Computed values

[optB86b-vdW] TiZrSn2S8 [C2/m]: formation energy referenced to the R-3m phases of TiSn3S8 and TiZr3S8 = 30.19 meV/atom
[WC] TiZr2SnS8 [C2/m] (remark: doubtful: it includes the strain energy of another functional's geometry): formation energy referenced to the R-3m phases of TiSn3S8 and TiZr3S8 = 33.70 meV/atom